{"formula": "baddeleyite-type HfO2", "case": "H_i-Ti_Hf associate", "xc": "r2SCAN", "metastable transition level above valence band (0/-1) [eV]": 3.53, "metastable transition level above valence band (-1/-2) [eV]": 3.62}